DFT results

1. MgMnOSe [Pm]: GGA-PBE largest spin moment on one atom 4.096 μB
2. MnBr$_{2}$ [C2/m, no. 12], at 1 GPa: GGA-PBE largest spin moment on one atom 4.275 μB [experiment: MnBr2 (CdI2 type, P-3m1) at ambient pressure: ordered moment = 5 μB (for Mn)]
3. CrNiF$_{4}$ [Cmmm, no. 65]: LDA+U (remark: not the ground state) largest spin moment on one atom 3.837 μB
4. Ba$_{2}$VO$_{4}$ [P2$_{1}$/c, no. 14]: PBE+U largest spin moment on one atom 0.950 μB
5. MgCoF$_{4}$ [Cmmm, no. 65]: GGA-PBE largest spin moment on one atom 2.568 μB
6. BaSrNiWO6 [F-43m]: mBJ largest spin moment on one atom 1.807 μB
7. Mn$_{3}$TeO$_{6}$ [R$\bar{3}$, no. 148], +2% biaxial strain in the (0001) plane: LDA+U (remark: not the ground state) largest spin moment on one atom 4.506 μB
8. LiMnF$_{3}$ [Pccn, no. 56]: r2SCAN meta-GGA largest spin moment on one atom 4.273 μB